Computed values

At the RPBE on rescaled PBEsol geometries level, the (775) surface of Rh [Fm-3m] (unreconstructed, vicinal to (111)) (remark: not checked against measurements) shows a surface energy γ of 1.95 J/m². At the PBE0-D3(BJ)/SMD//B3LYP-D4 level, the aqueous cleavage of the Ge-Si bond of GeH-Si at a corner of a ten-atom cage cut from silicon and capped with H, as on a (111) face, with Si elsewhere (a cluster model of SiGe) by HF (reactants plus 3 explicit H2O, etchant conc. 1 M, direct non-adduct route) (remark: this method missed its lab check) shows a free energy of the pre-reaction complex with respect to the isolated reactants at 25 °C of 27.0 kJ mol⁻¹, a Gibbs energy at 25 °C of the activated complex (forming Ge···F, breaking Ge···Si, transfer of H) minus that of the isolated reactants of 186.2 kJ mol⁻¹ and a Gibbs energy ΔG of the post-reactive complex relative to the reactants at infinite separation (25 °C) of 60.1 kJ mol⁻¹. According to r2SCAN, an extra Zn atom in amorphous SiOₓ with x = 1.75 (charge 0, mean over cells) (remark: the glass is a bond-switching model) has a total magnetization at the starting point of the migration path of 0 μ_B, a d_NN(Zn) in the initial state of migration of 3.53 Å and a distortion energy of the amorphous matrix in the initial state of migration of 0.01 eV. According to r2SCAN-D4//ωB97X-D3(BJ), the gas-phase dissociative ionization e⁻ + Ta(O)Me → TaO + CH3⁺ + 2 e⁻ (remark: not checked against measurements) has a 0 K thermochemical threshold energy of 12.88 eV.